Simulation summary

We ran hybrid DFT (HSE06) on P at the S position (site 4 of 4) in a sheet of Hf3TiS4Se4 (1 in 12) and found that its theoretical largest E_g near the Fermi energy is 0.976 eV and its theoretical HOMO-LUMO energy gap ΔE_HL is 0.000 eV.